Calculated properties

Calculations on tetragonal Nb1 Sb1 Ti1 (I4/mmm, no. 139) with DFT-r2SCAN yield a mean Bader atomic volume of titanium of 12.5 Å^3, a mean Bader atomic volume of niobium of 17.3 Å^3 and a mean Bader atomic volume of antimony of 29.1 Å^3.
Calculations on monoclinic C₄H₈AgNO₃S₂ (P2₁/c, no. 14) with r2SCAN+rVV10 shifted to the HSE06 gap yield a static refractive index n(0) of 1.80, a high-frequency dielectric constant of 3.23, a n at 589 nm of 1.84, a double refraction at long wavelengths of 0.106, an optical birefringence at 589 nm of 0.127 and a Vd of 28.